## CH3O on Rh(100), periodic surface cell of 1.16 square nanometres
r²SCAN+rVV10//rev-vdW-DF2 results
mean formation energy per adsorbate (8.6 per nm², against CH4(g), H2O(g) and H2(g)): 0.86 eV
mean formation energy per adsorbate (10.3 per nm², against CH4(g), H2O(g) and H2(g)): 1.09 eV

## CH2CHCH2-covered Al-terminated NiAl(100), periodic surface cell of 1.0 square nanometres
optB88-vdW//rev-vdW-DF2 results
remark: not checked against measurements; a forced packing, past saturation
mean formation energy per adsorbate (7.0 per nm², against CH4(g) and H2(g)): 2.54 eV

## iridium (100) substrate carrying an adsorbed layer of atomic hydrogen, periodic surface cell of 1.19 square nanometres
optB88-vdW//rev-vdW-DF2 results
mean formation energy per adsorbate (0.8 per nm², against H2(g)): -0.60 eV
mean formation energy per adsorbate (2.5 per nm², against H2(g)): -0.60 eV
mean formation energy per adsorbate (5.0 per nm², against H2(g)): -0.61 eV
mean formation energy per adsorbate (7.6 per nm², against H2(g)): -0.61 eV
mean formation energy per adsorbate (10.1 per nm², against H2(g)): -0.62 eV
mean formation energy per adsorbate (13.4 per nm², against H2(g)): -0.63 eV

## Cp adlayer on silicon-terminated Mo5Si3(110), periodic surface cell of 1.68 square nanometres
rev-vdW-DF2 results
remark: not checked against measurements
mean formation energy per adsorbate (4.2 per nm², against CH4(g) and H2(g)): 5.48 eV
mean formation energy per adsorbate (4.8 per nm², against CH4(g) and H2(g)): 5.73 eV
mean formation energy per adsorbate (6.0 per nm², against CH4(g) and H2(g)): 6.11 eV